When an In atom (neighbours O at 2.05, 2.06, 2.11, 2.18 and 2.49 Å; nearest metal Ga at 3.01 Å; 4.38 Å from the defect) at an O vacancy (charge +1; the missing O was bonded to 2 In and 1 Ga; nearest metals In at 2.0 Å, In at 2.2 Å, Ga at 2.8 Å, Zn at 3.8 Å and Zn at 4.0 Å) in reduced-density amorphous InGaZnO4 (ρ = 5.53 g cm⁻³) is calculated with HSE06 on r2SCAN geometries (remark: a learned potential made the glass; this form is never the stable one in HSE06), the N_s↑ − N_s↓ in the atom's PAW sphere is 0.004 electrons, the l = 1 projected spin population in the atom's PAW augmentation sphere is 0.000 electrons and the d-orbital spin population in the atom's PAW sphere is 0.001 electrons.